First-principles data

## RhAl₃ (P6̄m2, hexagonal)
PBE results
calculated band gap: 0.00 eV